DFT results

We ran strained cells' stresses (r²SCAN+rVV10) on SrGa4Se7 [No. 7] (temperature: 900, bands: hse06, carriers: holes, doping: 19) and found that its longitudinal elastic constant supplied to AMSET is 50 GPa.
We ran strained cells' stresses (r²SCAN+rVV10) on K2MgSnTe4 [No. 121] and found that its longitudinal elastic constant supplied to AMSET is 39 GPa.
We ran strained cells' stresses (r²SCAN+rVV10) on Li5InS4 [No. 59] and found that its longitudinal elastic constant supplied to AMSET is 65 GPa.
We ran strained cells' stresses (r²SCAN) on chalcopyrite zinc tin phosphide (temperature: 900, bands: hse06, carriers: electrons, doping: 19) and found that its longitudinal elastic constant supplied to AMSET is 132 GPa.
When AgCuHgSiTe4 [No. 82] is calculated with strained cells' stresses (r²SCAN), the longitudinal elastic constant supplied to AMSET is 73 GPa.
We ran strained cells' stresses (r²SCAN+rVV10) on tungsten sulfoselenide (WSeS) [No. 62] (temperature: 300, bands: hse06, carriers: holes, doping: 19) and found that its longitudinal elastic constant supplied to AMSET is 106 GPa.
We ran strained cells' stresses (r²SCAN+rVV10) on In2Te2S [No. 160] (temperature: 600, bands: hse06, carriers: holes, doping: 19) and found that its longitudinal elastic constant supplied to AMSET is 43 GPa.
When RbSb [P212121] is calculated with strained cells' stresses (r²SCAN), the longitudinal elastic constant supplied to AMSET is 20 GPa.
We ran strained cells' stresses (r²SCAN+rVV10) on ordered Hg0.2Cd0.8S [No. 160] and found that its longitudinal elastic constant supplied to AMSET is 83 GPa.
We ran strained cells' stresses (r²SCAN+rVV10) on Bi4CdTe7 [No. 164] and found that its longitudinal elastic constant supplied to AMSET is 55 GPa.
When MgIn2GeN4 [No. 31] (temperature: 300, bands: hse06, carriers: holes, doping: 19) is calculated with strained cells' stresses (r²SCAN+rVV10), the longitudinal elastic constant supplied to AMSET is 246 GPa.
When stannite CuZn2GaSe4 is calculated with strained cells' stresses (r²SCAN), the longitudinal elastic constant supplied to AMSET is 110 GPa.